First-principles data

TiCrLaCaO6 (No. 7), calculated at 600 K; r²SCAN+U; lattice thermal conductivity along the a axis 2.9 W/m-K; κL,b 2.8 W/m-K; lattice thermal conductivity along [001] 2.8 W/m-K
In2CaO4 (No. 63), calculated at 600 K; DFT-r2SCAN; lattice thermal conductivity along the a axis 3.9 W/m-K; κL,b 3.2 W/m-K; lattice thermal conductivity along [001] 3.0 W/m-K
Ba5Ir2O9 (P321), at 300 K; DFT-r2SCAN; lattice thermal conductivity along the a axis 1.5 W/m-K; κL,b 1.5 W/m-K; lattice thermal conductivity along [001] 2.2 W/m-K
Mg2BaS3 (No. 71), calculated at 600 K; DFT-r2SCAN; lattice thermal conductivity along the a axis 1.6 W/m-K; κL,b 2.2 W/m-K; lattice thermal conductivity along [001] 1.5 W/m-K
CdI2-type CoBr2, calculated at 300 K; r²SCAN+U+rVV10; lattice contribution to the thermal conductivity 3.5 W/m-K; κL (isotopically pure) 3.6 W/m-K; phonon thermal conductivity κph in grains of size 100 nm 2.9 W/m-K; thermal diffusivity α (lattice only) 2.2 mm²/s; isochoric volumetric heat capacity 1.62 MJ/(m³ K); heat-capacity-weighted anharmonic linewidth (% of frequency) 2.9
RuMgO4 (No. 14), calculated at 600 K; DFT-r2SCAN; lattice contribution to the thermal conductivity 4.2 W/m-K; κL (isotopically pure) 4.3 W/m-K; phonon thermal conductivity κph in grains of size 100 nm 3.7 W/m-K; thermal diffusivity α (lattice only) 1.2 mm²/s; isochoric volumetric heat capacity 3.56 MJ/(m³ K); heat-capacity-weighted anharmonic linewidth (% of frequency) 4.7
Ca5TeSe4 (No. 87), calculated at 300 K; r²SCAN+rVV10; lattice contribution to the thermal conductivity 8.2 W/m-K; κL (isotopically pure) 8.6 W/m-K; phonon thermal conductivity κph in grains of size 100 nm 4.9 W/m-K; thermal diffusivity α (lattice only) 5.6 mm²/s; isochoric volumetric heat capacity 1.46 MJ/(m³ K); heat-capacity-weighted anharmonic linewidth (% of frequency) 1.0
CoSi3P3 (No. 4), calculated at 300 K; DFT-r2SCAN; lattice thermal conductivity along the a axis 33 W/m-K; κL,b 33 W/m-K; lattice thermal conductivity along [001] 28 W/m-K
GeSi (No. 51), calculated at 300 K; DFT-r2SCAN; lattice contribution to the thermal conductivity 66 W/m-K; κL (isotopically pure) 77 W/m-K; phonon thermal conductivity κph in grains of size 100 nm 20 W/m-K; thermal diffusivity α (lattice only) 40 mm²/s; isochoric volumetric heat capacity 1.67 MJ/(m³ K); heat-capacity-weighted anharmonic linewidth (% of frequency) 0.35
Zr6FeCl14 (No. 64), calculated at 600 K; r²SCAN+rVV10; lattice thermal conductivity along the a axis 0.83 W/m-K; κL,b 0.71 W/m-K; lattice thermal conductivity along [001] 0.92 W/m-K
LuSF (No. 166), calculated at 300 K; DFT-r2SCAN; lattice thermal conductivity along the a axis 5.6 W/m-K; κL,b 5.6 W/m-K; lattice thermal conductivity along [001] 6.0 W/m-K
Gd5La3O12 (No. 24), calculated at 600 K; DFT-r2SCAN; lattice contribution to the thermal conductivity 3.5 W/m-K; κL (isotopically pure) 3.5 W/m-K; phonon thermal conductivity κph in grains of size 100 nm 2.5 W/m-K; thermal diffusivity α (lattice only) 1.5 mm²/s; isochoric volumetric heat capacity 2.37 MJ/(m³ K); heat-capacity-weighted anharmonic linewidth (% of frequency) 4.6
AlOCl (No. 29), calculated at 600 K; r²SCAN+rVV10; lattice contribution to the thermal conductivity 2.9 W/m-K; κL (isotopically pure) 2.9 W/m-K; phonon thermal conductivity κph in grains of size 100 nm 2.8 W/m-K; thermal diffusivity α (lattice only) 1.4 mm²/s; isochoric volumetric heat capacity 2.06 MJ/(m³ K); heat-capacity-weighted anharmonic linewidth (% of frequency) 5.8
ScAgSi2O6 (No. 15), calculated at 600 K; DFT-r2SCAN; lattice contribution to the thermal conductivity 2.0 W/m-K; κL (isotopically pure) 2.0 W/m-K; phonon thermal conductivity κph in grains of size 100 nm 1.9 W/m-K; thermal diffusivity α (lattice only) 0.64 mm²/s; isochoric volumetric heat capacity 3.12 MJ/(m³ K); heat-capacity-weighted anharmonic linewidth (% of frequency) 4.6
CrRbCl3 (No. 2), calculated at 300 K; r²SCAN+U+rVV10; lattice thermal conductivity along the a axis 0.99 W/m-K; κL,b 0.49 W/m-K; lattice thermal conductivity along [001] 0.50 W/m-K
HgGa4As4Se (R3m), at 300 K; r²SCAN+rVV10; lattice thermal conductivity along the a axis 5.0 W/m-K; κL,b 5.0 W/m-K; lattice thermal conductivity along [001] 0.87 W/m-K